Simulation summary

Task: estimate the mBEEF result for the Ti_Ta defect in Ga2NbTa2 [P4/mbm] (1 in 12) (remark: doubtful: the cell isn't fully relaxed).
Answer: density of states within about 0.4 eV of the Fermi energy 0.402 states/eV per atom